- intermetallic V2PdAg [P4/mmm]: HSEsol single-crystal elastic constant C13 132.6 GPa, single-crystal elastic constant C33 322.8 GPa, single-crystal elastic constant C44 117.5 GPa, Hill-averaged Poisson ratio 0.313
- BaPtSi3 [I4mm], -4.5% biaxial strain in the (001) plane: DFT (r2SCAN) density of states N(E) averaged over approximately E_F ± 0.2 eV 0.271 states/eV per atom, strain energy per atom 51.13 meV per atom, half-trace of the in-plane stress tensor (compression negative) -9.599 GPa
- silver ruthenium nickel carbide (AgRuNi2C) [P4/mmm], keeping the MgRuNi2C lattice: AM05 density of states N(E) averaged over approximately E_F ± 0.2 eV 1.092 states/eV per atom, largest atomic spin magnetic moment 0.000 μB
- cadmium nickel oxide (CdNiO2) [Pmmm]: hybrid DFT (HSE06) largest atomic spin magnetic moment 1.742 μB
- Sb6SeTe8 [P3m1]: TASK hole eff. mass (directional harmonic avg.) 0.102 m0
- C18H8N4Se2 [C2/m], pressurized to 1 GPa: HISS calculated band gap E_g 0.0 eV
- carbon ditelluride (CTe2) [P42/mnm], pressurized to 1 GPa: HSE06+D3 (V − V_0)/V_0 -15.87 %
- Mo2RuCo [P4/mmm]: r2SCAN+rVV10 average volume per atom 14 Å^3/atom